## TiO2 (P4_12_12), at 4.5 GPa
PW91 results
calculated lowest direct band-gap energy E_dir: 3.471 eV
experiment: TiO2 (anatase, I41/amd) at ambient pressure: smallest direct gap = 3.5 eV

## ferroselite (FeSe2), uniaxially strained by -1.5% along [001]
hybrid DFT (HSE06) results
remark: doubtful
calculated lowest direct band-gap energy E_dir: 2.022 eV